formula  space group  case  measured  theory  result
hcp La  P63/mmc  -  La (hexagonal close-packed, P63/mmc): density 6.17 g/cm³ (293 K)  PBEsol  theoretical density 6.672 g cm⁻³; avg. NN distance rNN 3.654 Å; cell parameter a 3.659 Å; lattice constant c 5.963 Å; average of the 12 shortest interatomic distances from the La site 3.657 Å
cubic Na₃SbSe₄  -  +0.5% (001) biaxial strain  -  r²SCAN  theoretical density 3.983 g cm⁻³; avg. NN distance rNN 2.713 Å; shortest Sb nearest-neighbour distance 2.493 Å; d_max from Sb to its first coordination shell 2.493 Å; out-of-plane strain normal to (001) -0.418 %
fluorite CdF2  Fm-3m  -  density 6.39 g/cm³, a = 5.389 Å (fluorite)  PBEsol  theoretical density 6.358 g cm⁻³; avg. NN distance rNN 2.337 Å; cell parameter a 5.396 Å; average of the 8 shortest interatomic distances from the Cd site 2.337 Å
RuCu₂Al₃  P4/mmm, No. 123  -  -  PBEsol  theoretical density 6.559 g cm⁻³; avg. NN distance rNN 2.555 Å; cell parameter a 3.012 Å; lattice constant c 8.624 Å; average of the 8 shortest interatomic distances from the Ru site 2.539 Å
HfAl₂  I4/mmm, No. 139  -  HfAl2 (P63/mmc): density 7.532 g/cm³ (X-ray)  PBEsol  theoretical density 7.351 g cm⁻³; avg. NN distance rNN 2.818 Å; cell parameter a 3.058 Å; lattice constant c 11.23 Å; average of the 12 shortest interatomic distances from the Hf site 2.955 Å
VP₂  P6/mmm, No. 191  -  VP2 (C2/m): density 4.557 g/cm³ (X-ray)  PBEsol  theoretical density 4.969 g cm⁻³; avg. NN distance rNN 2.440 Å; cell parameter a 4.222 Å; lattice constant c 2.444 Å; average of the 3 shortest interatomic distances from the P site 2.438 Å
NbWMoNi  F-43m  -  -  PBEsol  theoretical density 12.09 g cm⁻³; avg. NN distance rNN 2.680 Å; cell parameter a 6.189 Å; average of the 8 shortest interatomic distances from the Nb site 2.680 Å
fluorite-type LuH₂  -  +0.75% (001) biaxial strain  unstrained LuH2 (fluorite, Fm-3m): density 9.22 g/cm³  PBEsol  theoretical density 9.566 g cm⁻³; avg. NN distance rNN 2.153 Å; shortest H nearest-neighbour distance 2.153 Å; d_max from H to its first coordination shell 2.153 Å; out-of-plane strain normal to (001) -0.670 %
L12 Pt₃Cu  -  -  -  PBEsol  theoretical density 18.99 g cm⁻³; avg. NN distance rNN 2.717 Å; cell parameter a 3.842 Å; average of the 12 shortest interatomic distances from the Pt site 2.717 Å
WRuN  P4/nmm, No. 129  -  -  r²SCAN  theoretical density 14.39 g cm⁻³; avg. NN distance rNN 2.302 Å; cell parameter a 2.815 Å; lattice constant c 8.708 Å; average of the 5 shortest interatomic distances from the W site 2.137 Å
W₃Ag  Pm3̄m, No. 221  -  -  PBEsol  theoretical density 17.51 g cm⁻³; avg. NN distance rNN 2.807 Å; cell parameter a 3.969 Å; average of the 12 shortest interatomic distances from the W site 2.807 Å
B3 ZnO  -  -1% (001) biaxial strain  unstrained ZnO (zincite, P63mc): density 5.6 g/cm³  PBEsol  theoretical density 5.763 g cm⁻³; avg. NN distance rNN 1.968 Å; shortest O nearest-neighbour distance 1.968 Å; d_max from O to its first coordination shell 1.968 Å; out-of-plane strain normal to (001) 1.538 %